Simulation summary

| crystal | space group | system | functional | remark | result |
|---|---|---|---|---|---|
| bare Mo(110) surface | - | O atom (in C5MoO5; bonded to C; one of 2 alike) of the adsorbed product of the step Mo(CO)6 → Mo(CO)5* + CO*, θ = 0.89 nm⁻² | PBEsol ΔSCF on r²SCAN+rVV10 geometries | its lab check passed, but had no case like this; the product may have lower forms | O 1s core-electron binding energy (CEBE) from E_F on a scale anchored to one measured line 532.42 eV |
| N₂ molecule at an interstitial site in amorphous InGaZnO with an In:Ga:Zn ratio of 1:4:1 | - | at a void-edge site hosting molecular N₂ at q = 0, neither N coordinated to a metal, E_F = E_C, N₂ gas reference | r2SCAN meta-GGA | a learned potential made the glass; not checked against measurements; without dispersion; one site in one model | E_f (q = 0) 0.42 eV |
| antipolar orthorhombic (Pbca) ZrO₂ doped with 6.25 cat.% B, charge-compensated by oxygen vacancies on 1.56% of the O sites | - | zero stress, one Zr₃₀B₂O₆₃ special quasirandom structure (SQS) | r2SCAN meta-GGA | not checked against measurements | energy relative to the polar o-phase (Pca2_1) -4.1 meV per formula unit |
| m-ZrO₂ | - | carbon at the oxygen position, charge -1, spin 1/2, on the O site with 4 Zr at a mean 2.21 Å, about C1 symmetry, nucleus: O with 3 Zr at 2.05 to 2.17 Å, 2.96 Å from the atom with the most spin | r²SCAN on HSE06 geometries | this charge is never the stable one; in a test radical the isotropic part was over 25% off the all-electron value | a_iso(¹⁷O) -7.59 MHz; oxygen-17 anisotropic hyperfine constant b, defined by A∥ = a + 2b -3.71 MHz |
| exchange reaction MoCl₅(g) + AlH₃(g) → MoHCl₄(g) + AlH₂Cl(g) | - | - | ωB97X-D3(BJ) | - | length of the new molybdenum–hydrogen bond in the first reaction product 1.64 Å; MBO(Mo–H) for the new bond in the first product 0.92; Hirshfeld partial charge on the Mo atom of the first product 0.61 e; length of the newly formed Al–Cl bond in the second product 2.10 Å; Mayer bond index for the Al-Cl bond formed in the second product 1.18; q(Al) (Hirshfeld, second product) 0.52 e |
| surface reaction RuCl₂(CO)₃* + H* → RuCl(CO)₃* + HCl* on the Al-terminated RuAl(100) surface | - | - | harmonic transition-state theory on r²SCAN+rVV10//rev-vdW-DF2 | the same calculation in rev-vdW-DF2 missed its lab check on barriers; only an estimate, as no saddle converged | log10 of the site-normalized forward rate constant in s⁻¹ at unit coverages, 200 °C -6.5; log10 of the site-normalized forward rate constant in s⁻¹ at unit coverages, 300 °C -3.1; log10 of the site-normalized forward rate constant in s⁻¹ at unit coverages, 400 °C -0.8; common logarithm of the rate constant of the back reaction in s⁻¹ per site, at 300 °C and unit coverages 5.3 |
| low-k organosilicate glass (SiCOH) with a 2:3 CH3:Si ratio (Si₂₇C₁₈O₄₅H₅₄ supercell) | - | one HCl molecule | transition-state theory on r²SCAN+rVV10 | not checked against measurements; the glass is a bond-switching model; uncertain by an order of magnitude or more; a real film may be far more permeable; in some cells one of the path's saddles is unconfirmed, so the barrier may be too low, or a lower path may be missing, or the top is approximate, as no saddle converged, or what the saddle joins is unconfirmed | log10 P (P in mol m⁻¹ s⁻¹ Pa⁻¹, dilute gas, 200 °C, median of 5 cells) -15.3; log10 P (P in mol m⁻¹ s⁻¹ Pa⁻¹, dilute gas, 400 °C, median of 5 cells) -15.0 |
| pristine Ru(0001) | - | reaction [C4H9S]* + AlCl3 → Cl* + [C4H9S]AlCl2* at a full inhibitor layer of butanethiol (bound by BuSH → C4H9S* + ½ H2; 5.7 per nm²), less one molecule per cell,, 1.57 nm² periodic slab model | optB88-vdW//r²SCAN+rVV10 | not checked against measurements; the separated products may be too high | ΔE_rxn (separated reactants → separated products) 0.88 eV |
| 4H-SiC | - | ruthenium at the silicon position, 4H polytype, Si(h) site, q = 0, defect concentration 1×10²⁰ cm⁻³ | PBEsol (partly with r²SCAN force constants) + T-matrix and Boltzmann transport | the same calculation in r2SCAN missed its lab check; from a small supercell, whose images affect the defect strongly | mean phonon relaxation rate due to defect scattering at 2 THz 1.1 ns⁻¹; mean phonon relaxation rate due to defect scattering at 3 THz 14 ns⁻¹; mean phonon relaxation rate due to defect scattering at 4 THz 460 ns⁻¹; mean phonon relaxation rate due to defect scattering at 6 THz 76 ns⁻¹; mean phonon relaxation rate due to defect scattering at 8 THz 72 ns⁻¹; mean phonon relaxation rate due to defect scattering at 12 THz 81 ns⁻¹ |
| alpha-quartz SiO₂ | P3₂21, trigonal | germanium at the silicon position complexed with an oxygen-site vacancy, charge state -1, total spin 1/2, approximate point group C1 | DD-PBE0 on HSE06 geometries | a lower, rearranged state exists | sum of Ge atomic spin populations 0.35 electrons; sum of O atomic spin populations 0.29 electrons; sum of Si atomic spin populations 0.36 electrons |
| Al substituting for Cu at the asymmetric 37° grain boundary (-4 -3 5)/(-1 0 1) in θ-CuAl2 | - | most favorable arrangement found at an antisite density of 6.94 nm⁻² | r2SCAN meta-GGA | not checked against measurements; a lower structure may exist | avg. segregation energy per anti-site atom (ref. substitutional site in bulk CuAl₂, negative = attractive) -0.29 eV |
| vacuum-separated HfO₂ (010) slab containing 2 cation layers and constructed from the monoclinic structure (space group P21/c) | - | no adsorbates | one-shot HSE06 on r²SCAN+rVV10 orbitals and geometries | not checked against measurements; it may have no barrier to the lower form; only metastable; the k-mesh can miss a band edge | E_vac − E_VBM averaged over both surfaces 8.27 eV; electron affinity E_vac − E_C (avg. of both sides) 3.30 eV; calculated E_gap (counting any surface states) 5.0 eV |
| gaseous RuOBr3 | - | name: tribromooxoruthenium | ωB97M-V//ωB97X-D3(BJ) | - | spin multiplicity of the lowest electronic state 2 |
| short-circuited Al(111)/wurtzite Al₀.₆₇Sc₀.₃₃N(0001)/Al(111) capacitor | - | 8 cation planes thick, ordered alloy with zigzag chains of the rarer cation, fcc Al strained to fit the film, abrupt single-domain model, with 1/3 N removed for each outermost cation at its top interface, polarized away from the top interface | LDA on r²SCAN+rVV10 geometries | not checked against measurements; an electrode reconstructed in the reference capacitor | change in electron barrier height at the top interface relative to the stoichiometric interface -0.20 eV |
| a-InGaZnO₄ (cooling rate 270 K/ps) | - | random atom, pristine | LAK ΔSCF on r²SCAN geometries | not checked against measurements; a learned potential made the glass | mean shift in Ga 2p core-electron binding energy (ΔCEBE) across 16 sites, measured from the gallium average in the defect-free film 0.07 eV; ΔBE(Ga 2p) relative to the Ga mean in the defect-free film (min of 16 sites) -0.37 eV; Ga 2p BE shift vs. the defect-free film's Ga mean (highest of 16 sites) 0.61 eV; site-to-site variation (1σ) in the Ga 2p core-level shift across 16 sites 0.24 eV; mean Ga 2p core-level binding-energy shift over the 10 sites bonded to 4 O (relative to the Ga mean in the defect-free film) 0.12 eV; mean Ga 2p core-level binding-energy shift over the 6 sites bonded to 5 O (relative to the Ga mean in the defect-free film) -0.01 eV |
| bcc W(110) with one surface W vacancy per cell | - | surface cell area 114 Å² | PBEsol+SOC + Boltzmann transport | the same calculation in r2SCAN missed its lab check | diffusivity of surface scattering, 1 - p (0 if perfectly specular) 0.457; surface-scattering contribution to the resistivity–thickness product per surface, thick-film limit, averaged over current directions 7.20 μΩ cm nm; Δρ·d per surface, thick-film limit, I ∥ [001] 7.81 μΩ cm nm; Δρ·d per surface, thick-film limit, I ∥ [11̄0] 6.60 μΩ cm nm; σ_diff per defect 44.3 Å²; surface-defect resistivity increase times thickness, referred to the clean surface, per 1 nm⁻² of defects 6.98 μΩ cm nm |
| gas-phase dissociation ZnEtBr → ZnBr + C2H5 | - | - | B2GP-PLYP-D3(BJ)//ωB97X-D3(BJ) | not checked against measurements | bond strength (BDE, 0 K) 2.83 eV |
| Ba-doped SrTiO₃ perovskite (3 Ba replacing Sr per 4 f.u.) | - | lowest arrangement found, (001) film at 0% biaxial strain, space group Pm | DFT (PBEsol) | not checked against measurements; for one orientation of the dopants | strain energy referenced to the fully relaxed, stress-free cell 0.1 meV per formula unit; avg. in-plane stress (tensile +, compressive −) -0.1 GPa |
| Si dangling bond (backed by one Ge, one O and one Si) near the interface of HfO₂/SiO₂ on Si₀.₇₅Ge₀.₂₅(001) strained to Si | - | 0.6 Å into the Si0.75Ge0.25 from interface 1, the upper (001) face of Si0.75Ge0.25 against SiO2, total charge 0, reaction: Si-H → bare Si + H in a nearby bond | HISS | one path at one site in one model; the same calculation in HSE06 missed its lab check | barrier for the forward reaction 3.48 eV; barrier height for the reverse reaction 0.95 eV; energy difference between final and initial states, E_f − E_i 2.53 eV |
| pristine Cu(111) | - | reaction Mo(NtBu)2(NMe2)2 → C12H29MoN4* + H* (by C-H scission; Mo(NtBu)2(NMe2)2 = bis(tert-butylimido)bis(dimethylamido)molybdenum), cell footprint 1.48 nm², gas pressure set to 10 Pa | transition-state theory on rev-vdW-DF2//r²SCAN+rVV10 | this method missed its lab check on sticking probabilities; with estimated vibrations | E_a(from adsorbed state, 250 °C) in the Arrhenius rate law 0.99 eV; log10 of the surface reaction rate constant relative to the adsorbed state, k in s⁻¹, T = 250 °C 4.3; log10 of the reverse rate constant in s⁻¹ at 250 °C 7.3; log10 of the reaction probability per surface collision at 250 °C -7.0 |
| AlN | - | vanadium at the aluminum position, defect conc. 1E20/cm³, zero charge, 2 unpaired e⁻ | HSE06 (partly with r²SCAN force constants) + T-matrix and Boltzmann transport | the same calculation in r2SCAN missed its lab check; leaves out scattering by the defect's spin or reorientation | phonon thermal conductivity normal to the c-axis at 300 K 198 W/m-K; κ_L ∥ c at 300 K 187 W/m-K |
| amorphous In-Zn mixed oxide with a molar In-to-Zn ratio of 2:1 | - | Zn atom (bonded to 4 O; 3.04 Å from the defect) at interstitial H (charge -1; as H on metal; nearest metals Zn at 1.7 Å, In at 1.8 Å, Zn at 3.0 Å, In at 3.2 Å and In at 3.3 Å) | LAK on r²SCAN geometries | such values missed their lab check; a learned potential made the glass; usually not the lowest form at this charge; the sign means little, as η is near 1 | ⁶⁷Zn quadrupole coupling constant (C_Q) 25.5 MHz |
| aqueous Ge–H oxidation reaction between CH3C(O)OOH and the Ge(GeH₃)₂(OH)-H cluster model of Ge | - | extra explicit H2O: 3, etchant: 1 mol/L, mechanism: one-step oxidation | ωB97M-V/C-PCM//B3LYP-D4 | this method missed its lab check | Gibbs free energy of the reactant complex relative to the separated reactants at 25 °C 25.6 kJ mol⁻¹; ΔG_PC relative to isolated reactants (T = 25 °C) -358.7 kJ mol⁻¹ |
| Cu at the Σ9 (221)[1-10] symmetric tilt grain boundary in fcc Rh | - | substituting for Rh, 1.15 solute atoms per nm² | r²SCAN + Landauer transport | this method missed its lab check on pure metals' clean boundaries; may not be converged | increase in resistance-area product over the clean boundary 0.048 fΩ m²; specific resistance 0.452 fΩ m²; mean probability of electron backscattering at the interface 50.5 %; Landauer conductance per unit area 1.117 ×10¹⁵ S/m² |
| CH2 adsorbed on TiN(111), with a full layer of NH in the places of the next N | - | coverage 1.08 per nm², intact | r²SCAN+rVV10 | an idealized termination; at best metastable, as a reacted form is lower in r2SCAN+rVV10 | net QTAIM charge of the adsorbate 0.10 e; Φ(with adsorbate) − Φ(without adsorbate) 0.15 eV; absolute value of the Hirshfeld magnetic moment on the adsorbate 0.00 μB |
| gas-phase dissociative electron attachment e⁻ + GeMe2(iPr) → GeMe2⁻ + iPr | - | - | r²SCAN-D4//ωB97X-D3(BJ) | not checked against measurements | thermochemical threshold E_th(0 K) 1.03 eV |
| SiClF₂(ads) → SiClF(ads) + F(ads) on Si-terminated tetragonal WSi₂(112) | - | - | harmonic transition-state theory on rev-vdW-DF2 | this method missed its lab check on barriers; the surface itself rearranges | log10 of the forward rate constant in s⁻¹ at 200 °C 8.7; log10 of the forward rate constant in s⁻¹ at 300 °C 9.3; log10 of the forward rate constant in s⁻¹ at 400 °C 9.8; common logarithm of the rate constant of the back reaction in s⁻¹ per site, at 300 °C and unit coverages 8.0 |
| Pt(111) with 5.6 Cl/nm² on the terrace | - | etch step *PtCl3 + *Cl → PtCl4(g) (the Pt is an adatom, and takes Cl from the terrace), in-plane supercell area: 1.07 nm2 | r²SCAN+rVV10 | its electronic state is in doubt; the open-shell product is less sure | ZPE correction to ΔE_r to the separated products -0.03 eV |
| the reactant complex of the gas-phase abstraction RhCl(PF3)2 + CH3 → Rh(PF3)2 + CH3Cl | - | doublet | ωB97X-D3(BJ) | - | length of the Rh–Cl bond that is cleaved in the reaction 2.33 Å; rhodium-chlorine bond order from Mayer analysis for the bond that the reaction breaks 0.78; r(C–Cl) for the bond made in the reaction 3.11 Å; Mayer bond order of the new C–Cl bond made by the reaction 0.00 |
| hcp Ru(0001) / Zr-terminated CrB-type ZrSi(010) junction | - | bottom-to-top order, 15:7 surface-cell match, maximum strain 2.1%, 5° twist between close-packed rows of successive crystals | r2SCAN meta-GGA | an idealized interface | net sheet charge density of the lower Ru (Bader partitioning) -3.5 e/nm²; Bader-partitioned net charge per unit area of the upper ZrSi 3.5 e/nm² |
| amorphous SiBCN with 8% H (modelled as Si28B24N54C8H10) | - | one Kr atom | rev-vdW-DF2 on r²SCAN+rVV10 geometries | not checked against measurements; the glass is a bond-switching model; in some cells counted from a lower form of the glass | overall diffusion barrier along the optimal minimum-energy path (MEP) through the glass, referenced to the lowest-energy site (5-cell median) 2.55 eV |
| gas-phase dissociative ionization e⁻ + SiH2(NMe2)2 → SiH(NMe2)2 + H⁺ + 2 e⁻ | - | - | CCSD(T)//ωB97X-D3(BJ) | not checked against measurements | thermochemical threshold E_th(0 K) 17.53 eV |